Computed values

Crystal; Symmetry; Case; experiment; Method; Remark; Result
BaSrZnTeO₆; F-43m; -; -; DFT (PBEsol); -; optical birefringence (extraordinary minus ordinary) 0.000
Zn₂Al₅; C2/m; -; -; DFT-LDA; -; electronic density of states near the Fermi level (within about 0.4 eV) 0.383 states/eV per atom
CsMgCl3; -; (11-20) film, about 7 Å thick (on the ordered crystal's own axes), with I for the outermost Cl; -; PBE0@PBE; -; theoretical lowest direct band-gap energy E_dir 5.150 eV
(110)-oriented rock-salt lithium fluoride surface; -; 4.3 Å film; LiF (Fm-3m): electron affinity = 1 eV (nanostructure, 15 nm nanocrystalline film on Si(001), not epitaxial, (e); r2SCAN meta-GGA; -; E_vac − E_CBM 0.7 eV
CuAg₃Cl₄; P-43m; -; -; DFT-LDA; doubtful: it includes the strain energy of another functional's geometry; mixing enthalpy with respect to F-43m CuCl and F-43m AgCl 0.750 meV/atom
NiGaS2Br2; Pmm2; -; -; r2SCAN meta-GGA; -; "electronic density of states near the Fermi level (within about 0.4 eV) 0.322 states/eV per atom; spin polarization around the Fermi energy 45.24 %; largest single-site spin moment (m_max) 0.293 μ_B"
(11-20)-oriented Mg₂HgZn₂Te₅ surface; R3m; 9.1 Å film; -; DFT (PBE); -; "average nearest-neighbour interatomic distance 2.710 angstrom; z_max − z_min of the slab's atomic positions 7.716 angstrom; shortest interatomic distance 2.618 angstrom"
Rb₂LiRhCl₆; P-3m1; -; -; DFT (PBEsol); -; formation enthalpy -1.5 eV per atom
ZnCl2; P42/nmc; sheet, 1 layer; -; PBE+D3(BJ); -; "average nearest-neighbour interatomic distance 2.290 angstrom; geometric thickness (center to center of the outermost atoms) 2.787 angstrom; a-axis lattice constant 3.635 angstrom"
Ga5PAs2Sb2; Cm; neutral As-on-Sb antisite (site 1 of 2), 30-atom cell, from the pure elements; -; DFT (PBEsol); -; formation enthalpy -0.5 eV
Co₃Ni₃P₄; Pmm2; -; -; DFT-LDA; doubtful: it includes the strain energy of another functional's geometry; formation enthalpy -0.6 eV per atom
(110)-oriented chalcopyrite copper gallium diselenide surface; -; 5.9 Å film; CuGaSe2 (I-42d): electron affinity = 4 eV; DFT (PBEsol); -; E_vac − E_CBM 4.7 eV
ZrTiCoSi₂; I-4m2; -; -; DFT (PBE); -; cell volume per atom 15 A^3/atom
MgCd₂ZnO₄; Amm2; V_Mg (q = 0), 32-atom cell, from the pure elements; -; SevenNet-0 (machine-learned potential); -; formation enthalpy 7.5 eV
Bi₆TeSe₅; P3m1; Cl_Se (site 4 of 5), 1 in 15; -; r2SCAN+D4; -; theoretical occupied-unoccupied gap 0.000 eV
gold(I) sulfate; Fddd; 2D form, 2 layers; -; r2SCAN+rVV10; -; E_vac − E_CBM 4.2 eV